DFT results

monoclinic hafnium(IV) oxide [#14], Hf-site Sc paired with Hf-site Sn (Sc_Hf–Sn_Hf)
functional: DFT-HSE06
remark: the host may rearrange around Sc_Hf(+1)
E_b (> 0 is attractive) for Fermi level at the host's own trapped hole's level: -0.02 eV